CaTaNO2 [I4/mcm], (100) surface, 10.9 Å film by HSEsol -> ionization potential (IP) 5.78 eV
SrSn4 [Cmcm, orthorhombic], (110) face, 13.7 Å slab by r²SCAN+SOC -> work function φ 3.43 eV
UPd2Al3 [P6/mmm, hexagonal] by DFT (LDA) (remark: not the ground state) -> density of electronic states g(E) within roughly 0.4 eV on either side of the Fermi level 1.402 states/eV per atom, spin polarization ratio near the Fermi energy 62.19 %, largest single-site spin moment (m_max) 1.819 μ_B; vs experimental value: ordered moment = 0.85 μB (hexagonal, for U)
Au5Cu4Ga2 [C2/m, monoclinic] by DFT-r2SCAN -> heat of formation -0.07 eV/atom